Computed values

| crystal | system | method | remark | result |
|---|---|---|---|---|
| a single Zn adatom on monolayer WSe2 | - | rev-vdW-DF2 | the same calculation in r2SCAN+rVV10 missed its lab check on metal adatoms | adatom binding energy relative to the free atom (negative = bound) -0.150 eV |
| aqueous conversion of [Ce(C5H7NO4)(H2O)5]⁺ (square antiprismatic, doublet, ligand bound by 1 amine N and 2 carboxyl O) to [Ce(C5H7NO4)(H2O)6]⁺ (tricapped trigonal prismatic, doublet, ligand bound by 1 amine N and 2 carboxyl O) | balanced by liquid water; ligand, in any protonation state: L-glutamate | PBE0-D3(BJ)/SMD//B3LYP-D4 with no outer waters | not checked against measurements | ΔG° at 25 °C 10.2 kJ mol⁻¹ |